Calculations on La2 Rh4 Sb3 Y1 [P-4m2] with r²SCAN yield a cell length a of 4.425 Å and a c-axis length of 11.37 Å.
Calculations on a substitutional As impurity at the Se site (9-fold site) in barium titanium selenide [P3m1] (doped with 11.1% arsenic) with r²SCAN yield a cell length a of 4.572 Å, a c-axis length of 7.522 Å, an average distance from the dopant site to its 9 nearest neighbors of 3.054 Å and a relative change in volume per atom of -0.079 %.
With r²SCAN, we obtain for a substitutional Sb impurity at the Ge site (site 1 of 4) in Ge4 Se2 Sn3 Te5 [Cm] (doped with 6.25% antimony) a cell length a of 7.919 Å, a cell length b of 4.284 Å, a c-axis length of 24.36 Å, an average distance from the dopant site to its 6 nearest neighbors of 3.092 Å and a relative change in volume per atom of 1.002 %.
Calculations on a substitutional S impurity at the O site (next to 1 Cr, 2 Ni and 1 Zn) in Cr1 Ni1 O4 Zn1 [Imma] (site fraction 1/16) with r²SCAN yield a cell length a of 5.862 Å, a cell length b of 5.897 Å, a c-axis length of 8.440 Å, an average distance from the dopant site to its 4 nearest neighbors of 2.205 Å and a relative change in volume per atom of 3.619 %.
Calculations on a substitutional W impurity at the Ti site (next to 1 Rh and 12 Ti) in Rh1 Ti5 [P4/mmm] (site fraction 1/20) with r²SCAN yield a cell length a of 3.054 Å, a c-axis length of 10.42 Å, an average distance from the dopant site to its 13 nearest neighbors of 2.897 Å and a relative change in volume per atom of -0.829 %.
Calculations on At2 Cd1 [R-3m] with HSE06+D3 yield a cell length a of 4.370 Å, a c-axis length of 43.11 Å, a volumetric mass density of 7.439 g/cm³, an average nearest-neighbor distance ⟨dNN⟩ of 3.086 Å and an avg. interlayer spacing of 7.186 Å.
Calculations on a substitutional Si impurity at the N site (site 6 of 8) in Al3 Ga1 N8 Sc4 [Cm] (site fraction 1/24) with HSE06 yield a cell length a of 11.08 Å, a cell length b of 3.398 Å, a c-axis length of 11.38 Å and a relative change in volume per atom of 1.517 %.
Calculations on a substitutional Cd impurity at the In site in In1 O6 Sc1 Zn3 [R3m] (site fraction 1/4) with r²SCAN yield a cell length a of 3.360 Å, a c-axis length of 41.97 Å, an average distance from the dopant site to its 6 nearest neighbors of 2.277 Å and a relative change in volume per atom of 0.374 %.
Calculations on a substitutional Li impurity at the Ru site in Al3 Ru2 [I4/mmm] (doped with 10% lithium) with r²SCAN yield a cell length a of 3.074 Å, a c-axis length of 14.40 Å, an average distance from the dopant site to its 14 nearest neighbors of 2.802 Å and a relative change in volume per atom of 0.667 %.
Calculations on N substituting for Se (next to 2 Pd and 1 Sn) in PdSnSe4 [C2/m] (1 in 24) with r2SCAN+D3(BJ) yield a cell length a of 11.63 Å, a cell length b of 3.756 Å, a c-axis length of 6.428 Å, an average distance from the dopant site to its 3 nearest neighbors of 2.148 Å and a relative change in volume per atom of -1.060 %.
With r²SCAN, we obtain for a substitutional F impurity at the O site in Cs1 Ir1 O4 Rb2 [I-4m2] (site fraction 1/16) a cell length a of 6.610 Å, a c-axis length of 7.706 Å, an average distance from the dopant atom to the nearest neighboring atom of 2.230 Å and a relative change in volume per atom of 0.455 %.
With r²SCAN, we obtain for a substitutional Be impurity at the In site (11-fold site) in In3 Pt2 [P-3m1] (site fraction 1/18) a cell length a of 4.553 Å, a c-axis length of 5.530 Å, an average distance from the dopant site to its 11 nearest neighbors of 2.918 Å and a relative change in volume per atom of -1.634 %.
Calculations on Se4 Te1 V1 [C2/m] with r2SCAN+D3(BJ) yield a cell length a of 12.25 Å, a cell length b of 3.655 Å and a c-axis length of 6.652 Å.
Calculations on Cu1 S1 Sb1 [Pnma] with r²SCAN yield a cell length a of 11.96 Å, a cell length b of 3.999 Å, a c-axis length of 5.639 Å, a volumetric mass density of 5.351 g/cm³, an average nearest-neighbor distance ⟨dNN⟩ of 2.350 Å and a closest atom–atom distance of 2.285 Å.
Calculations on AlB2-type magnesium diboride [P6/mmm] with r²SCAN yield a cell length a of 3.066 Å and a c-axis length of 3.519 Å. When it is measured, a = 3.086, c = 3.522 Å (hexagonal).
Calculations on a substitutional Bi impurity at the S site (site 2 of 2) in a sheet of S5 Se1 Sn3 (site fraction 1/20) with r²SCAN yield a cell length a of 6.429 Å, a vertical distance between the top and bottom atoms of 3.527 Å, an average distance from the dopant site to its 3 nearest neighbors of 2.986 Å and a ΔA_atom/A_atom of 0.766 %.
Calculations on zirconium diselenide [C2/m] with r2SCAN+D3(BJ) yield a cell length a of 6.558 Å, a cell length b of 3.795 Å and a c-axis length of 6.690 Å.
Calculations on a substitutional Zn impurity at the Ga site in Ga1 Re1 Si1 [P4/nmm] (site fraction 1/16) with r²SCAN yield a cell length a of 3.182 Å, a c-axis length of 8.053 Å, an average distance from the dopant site to its 14 nearest neighbors of 2.818 Å and a relative change in volume per atom of -0.110 %.
Calculations on Al substituting for Ga (site 1 of 6) in InGa6P3As4 [Cm] (1 in 18) with r²SCAN yield a cell length a of 6.906 Å, a cell length b of 3.987 Å, a c-axis length of 22.94 Å, an average distance from the dopant site to its 4 nearest neighbors of 2.406 Å and a relative change in volume per atom of 0.058 %.
Calculations on a substitutional Nb impurity at the Zr site (site 1 of 2) in Ni1 Si1 Zr1 [Imm2] (site fraction 1/8) with r²SCAN yield a cell length a of 3.919 Å, a cell length b of 6.591 Å, a c-axis length of 6.856 Å, an average distance from the dopant site to its 12 nearest neighbors of 2.819 Å and a relative change in volume per atom of -1.561 %.
Calculations on a substitutional S impurity at the As site in ordered Cs1.5Li1.5As [R-3m] (site fraction 1/8) with PBEsol yield a cell length a of 6.382 Å, a c-axis length of 22.18 Å and a relative change in volume per atom of -0.497 %.
Calculations on a substitutional Sn impurity at the P site in Ir1 P1 Te1 [Pbca] (site fraction 1/8) with r²SCAN yield a cell length a of 6.129 Å, a cell length b of 6.136 Å, a c-axis length of 12.41 Å, an average distance from the dopant site to its 4 nearest neighbors of 2.625 Å and a relative change in volume per atom of 2.652 %.
Calculations on Nb1 P1 V1 [P31m] with r²SCAN yield a cell length a of 6.568 Å and a c-axis length of 3.344 Å.
With PBEsol, we obtain for Mg1 Mn1 Zn6 [Amm2] a cell length a of 4.074 Å, a cell length b of 8.286 Å, a c-axis length of 6.798 Å, a volumetric mass density of 6.824 g/cm³, an average nearest-neighbor distance ⟨dNN⟩ of 2.571 Å and a closest atom–atom distance of 2.457 Å.